crystal & method & remark & C-H bond length in the transition state (breaking bond) [Å] & length of the forming H-O bond in the transition state [Å] & absolute value of the transition-state imaginary frequency, frozen slab [cm⁻¹] & net adsorbate charge at the transition state from Bader analysis [e] & ZPE correction to Ea,fwd [eV] \\
\hline
step in which adsorbed CH3C(C)CC(CH3)CHO and adsorbed O react to give adsorbed CH3C(C)CC(CH3)CO and adsorbed OH on Ru(10-11) & rev-vdW-DF2 & a lower path, on which other bonds change too, may exist & 1.59 & 1.39 & 1562 & -2.09 & -0.13 \\